DFT results

Within rev-vdW-DF2, HfTa2ZrSi4 in Pmm2 (remark: doubtful: it includes the strain energy of another functional's geometry) is found to have an E_form of -0.32 eV atom⁻¹. A sheet of NbSnSSe₃ was studied in GGA-PBE (remark: doubtful), where its WF equals 5.30 eV. Within GGA-PBE, In₆PAs₂Sb₃ in #156 is found to have a cell volume per atom of 32.4 Å³ per atom. Within GGA-PBE, MnSe in P63/mmc (remark: not the ground state) is found to have a N(EF) of 0.552 states/eV per atom, an average electron speed at the Fermi level of 3.982 10⁵ m/s, a spin polarisation near the Fermi level of 11.50 % and a largest local spin magnetic moment μ_spin of 3.925 Bohr magnetons. As measured, Ge (Fd-3m) has a Young's modulus of 138 GPa. As measured, Ge (diamond cubic, Fd-3m) has a shear modulus of 52 GPa (300 K, square root of c44(c11-c12)/2 from single-crystal constants). β-tin Ge in I41/amd was studied in DFT-LDA, where its electronic DOS in a window of about ±0.2 eV centered on the Fermi energy equals 0.385 states/eV per atom, its average electron speed at the Fermi level equals 13.46 10⁵ m/s, its VRH shear modulus G equals 38.87 GPa, its polycrystalline Young's modulus (Hill) equals 101.0 GPa and its structural energy difference relative to the P63/mmc form equals 156.6 meV atom⁻¹. NbF₅ in #87 (fixed BiF₅ cell) was studied in PBE+D3(BJ) (remark: without LO-TO splitting), where its highest-frequency Γ mode without LO–TO splitting equals 682 cm^-1. Within rev-vdW-DF2, Sn2GeSe3 in P-3m1 (-2.25% biaxial strain in the (0001) plane) is found to have a strain energy of 7.168 meV atom⁻¹ and a mean in-plane stress (negative in compression) of -1.954 GPa. Within GGA-PBEsol, Sc₂Hg₃Sb₄ in #215 (P = 1 GPa) is found to have a cell volume per atom of 30.5 Å³ per atom.